Simulation summary

hydroxylated m-HfO2(-111) with 2.3 terminal and 2.3 bridging OH groups per nm², band of the Hf-O stretch of OH bonded to two Hf (mixed with the antisymmetric W-F stretch of F bonded to Hf and W; antisymmetric Hf-O stretch of O bonded to three Hf and W; the lower in wavenumber of 2 such; one mode per cell) at the reacting site after the step O-H* + WF6 → O-WF5* + HF, lateral cell size 1.3 nm² by rev-vdW-DF2 (remark: not checked against measurements; other bonds also changed, which the equation doesn't show; the product may have lower forms; less sure, as it couples to atoms that were held) => surface-normal component of the infrared intensity per cell 0.1 km/mol
MoCl4* + SiI3* → MoCl3* + SiClI3* on the Si-terminated hexagonal MoSi2(10-11) surface by RPBE//rev-vdW-DF2 (remark: this method puts whole depositions too far uphill; the surface itself rearranges; an adsorbate has partly split) => surface reaction energy ΔE, each adsorbate in its own cell -0.23 eV
short-circuited Ru(0001)/HfO2(111)/Ru(0001) capacitor with a polar Pca2_1 film, 6 cation planes thick, hcp Ru strained to fit the film, abrupt single-domain model, polarization counted from cubic fluorite, with 1/2 O removed and 1/2 F added for each outermost cation at its top interface, polarized away from the top interface by r2SCAN+rVV10 (remark: not checked against measurements) => ΔΦBn (top interface, vs. stoichiometric interface) -0.25 eV
the reaction N2H4* → NH2NH* + H* on Mo(321) precovered with 6.3 I per nm², 1.11 nm² cell by RPBE//rev-vdW-DF2 (remark: not checked against measurements) => surface reaction energy ΔE, each adsorbate in its own cell -0.55 eV